Crystal; Symmetry; System; Theory; Remark; Result
wurtzite zinc oxide; P63mc; Li–S defect pair (Li_Zn–S_O), charge -1, atom: Li with 3 O at 1.93 to 1.94 Å and 1 S at 2.27 Å, part of the defect; DFT (r2SCAN); -; ground-state q_Bader(Li) 0.84 e
CH2CCH adsorbed on the Al/Sc-terminated Al3Sc(111) surface; -; -; RPBE//rev-vdW-DF2; the same calculation in rev-vdW-DF2 missed its lab check; formation energy w.r.t. CH4(g) + H2(g) 4.35 eV
aqueous Hf–N bond cleavage by H2O2 (O–O bond intact) in the Hf(OH)3-NHHf(OH)3 cluster model of an oxidized hafnium nitride surface; -; with 3 extra explicit water molecules and 1 M etchant, route where the new group first attaches to the metal; PBE0-D3(BJ)/SMD//B3LYP-D4; "this method missed its lab check; the metal has fewer neighbors than in many solids, so may react far more easily than its film; the metal may hold too few waters; ωB97M-V's barriers on metals are below measured ones; forms with a further bridge, which can be much lower, were left out"; "activation free energy at 25 °C (largest rise from the reactants or any earlier minimum) 57.9 kJ/mol; log10 of the Eyring rate constant per bond (s⁻¹) at 25 °C and 1 M etchant 2.6"
amorphous InGaZnO4; -; reaction Ga-O + H2 → Ga-H + H-O of one molecule with one Ga-O bond, at one 1.84 Å bond picked for a low product, with the attacked Ga bonded to 4 O, and the leaving O to 2 Ga and 1 Zn at angles of 89° and 96° to the bond; PBE0-D3(BJ) on r²SCAN+rVV10 geometries; a learned potential made the glass; "calculated supercell bandgap at the Γ point prior to insertion of the molecule 3.24 eV; calculated Eg(Γ) of the cell in the reactant complex 3.33 eV"
monoclinic hafnia; P21/c; N–Sr defect pair (N_O–Sr_Hf), charge +2, at a 3-fold site of O, C1 symmetry, local vibrational mode: the 2nd highest of 2; DFT (r2SCAN); its lab check passed, but had no case like this; change in harmonic vibrational frequency on ¹⁵N labelling of the ¹⁴N atom of the defect -16.6 1/cm
electron-capture-induced dissociation of vapor-phase Ga(CF3) into CF3 and Ga⁻; -; -; CCSD(T)//ωB97X-D3(BJ); "not checked against measurements; an atom's spin-orbit lowering may be too small"; reaction threshold energy from thermochemistry at 0 K 2.55 eV
clean Cu(111) compared with amorphous Al2O3 with an OH density of 7.2 nm⁻²; -; "initial uptake of trimethylaluminium after the inhibitor acetic acid (100 Pa; a full layer wherever it stays), p_precursor = 10 Pa"; transition-state theory on optB88-vdW//r²SCAN+rVV10 (no better than guessing on published processes); "r2SCAN+rVV10 missed its lab check on sticking probabilities; first steps on ideal surfaces, not a film's selectivity; one patch of a glass that a learned potential made; the limits are for a further step that takes 1 s or no time; the slab has a lower form; this approach missed its lab check on selectivity; uptake on Al2O3 is rough; uptake on Cu(111) is rough"; "minimum log10 ratio of the uptake rate on Cu(111) to that on Al2O3 at 150 °C -4.7; upper limit of log10 of the uptake rate on Cu(111) over that on Al2O3 at 150 °C 1.2"
wurtzite cadmium sulphide; P63mc; S-site O (O_S), under the most favourable growth conditions for the dopant, Δμ_O = -1.98 eV and Δμ_S = -0.92 eV relative to the elemental phases; r²SCAN+rVV10 with HSE06 band edges; "the defect may not keep this charge in a larger cell; not checked against measurements"; defect formation energy of the -1 charge state for EF at the valence band edge 3.57 eV
β-silicon nitride; -; B–H defect pair (B_Si–H_i), N↑ − N↓ equivalent to 1 μB at q = -1 and 0 μB at q = -2, higher-lying local minimum at q = -1; DD-r²SCAN; "it has rearranged away from the named sites; one charge is never the lowest (negative U); the pair isn't bound at some charges; such barriers missed their lab check, and real ones can be far lower"; "classical electron capture barrier at charge -1 from the configuration coordinate diagram 2.38 eV; Marcus activation energy for hole capture by the defect in charge state -2 0.84 eV"
Al at the coincidence interface of Cu(111) with Ti-terminated TiN(111); -; one solute atom per 0.66 nm², matched at 4:3 surface cells, rotated by 30°, TiN strained by -2.4% and -2.4%; DFT (r2SCAN); "not checked against measurements; an idealized interface, with no sites tried inside the TiN; the conductor would break within itself first"; ΔE_seg (free surface) for a solute moving from a bulk Cu substitutional site onto the Cu fracture surface, negative if bound -0.17 eV
thermal ALD of rhodium on (111)-oriented rhodium by consecutive exposures to Rh(C2H4)2(acetylacetonate), O2 and CH3OH; -; doses: 10 Pa for 2 s then 100 Pa for 10 s then 100 Pa for 10 s, with 5 s purges, acac: acetylacetonate; a mean-field microkinetic model on r²SCAN+rVV10//rev-vdW-DF2 (worse than guessing on published processes); "this model missed its lab check; depends on steps whose barriers are unknown; the model has no sink for the precursor's carbon, so any that stays limits growth; the slab's lower magnetic state isn't used; self-limited growth"; "net growth per cycle of rhodium at a deposition temperature of 300 °C 3.3 atoms/nm²; net growth per cycle of rhodium at a deposition temperature of 400 °C 2.7 atoms/nm²"
fluorine-passivated Si(100)-2×1 surface with a single F on every dimer atom; -; "surface Si atom (bonded to 3 Si, and to O of the adsorbate; 1.4 Å below the adsorbate-free surface's top heavy atom) beside reacted AlMe2(OiPr) (turned into C5H13AlFO (with F from the slab, on Si)), adsorbed at an areal density of 0.85/nm²"; r²SCAN+rVV10; other products may be lower; "Si-Si bond length (min) 2.37 Å; longest Si–Si bond 2.44 Å; Si–O bond length to the adsorbate 1.70 Å"
W(CO)6 adsorbate on the (0001) surface of α-quartz SiO2 with a geminal silanol coverage of 9.7 per nm²; -; molecular adsorbate, areal density 0.70 nm⁻²; HSE06-D3//r²SCAN+rVV10; the same calculation in r2SCAN+rVV10 missed its lab check; ΔE_ads (negative means binding) -0.57 eV
ligand transfer from Al(CH3CH(CH2)CH3)3I* to TaI4* giving Al(CH3CH(CH2)CH3)2I* and Ta(CH3CH(CH2)CH3)I4* on Al-terminated Al3Ta(110); -; -; r²SCAN+rVV10//rev-vdW-DF2; this method puts whole depositions too far uphill; ΔE_rxn (species adsorbed separately) 0.60 eV
Si–N bond-breaking reaction between HF and Si(OH)3-N(SiH3)2 (silicon nitride in the cluster approximation) under aqueous conditions; -; associative pathway, 3 additional explicit waters, etchant concentration 1 mol/L; DLPNO-CCSD(T)/CBS//B3LYP-D4 plus ωB97M-V/SMD solvation; "this method missed its lab check; ωB97M-V's Si-N barriers are far below those from measured etch rates"; "activation free energy at 25 °C (largest rise from the reactants or any earlier minimum) 74.9 kJ/mol; log10 of the Eyring rate constant per bond (s⁻¹) at 25 °C and 1 M etchant -0.3"
Mo(NH3)Br2* → Mo(HBr)(NH2)Br* on the Mo/N-terminated β-Mo2N(001) surface; -; -; optB88-vdW//rev-vdW-DF2; the same calculation in rev-vdW-DF2 missed its lab check; ETS − EIS, with the adsorbed reactant as initial state 1.85 eV